Q: What does r²SCAN give for Sc at the Σ11 (332)[1-10] symmetric tilt grain boundary in bcc Mo (Γ = 1/0.93 atoms/nm²) (remark: not checked against measurements)?
A: The surface segregation energy from a substitutional site in bulk Mo, solute at its most stable site on either fracture surface (negative if bound) is -1.55 eV.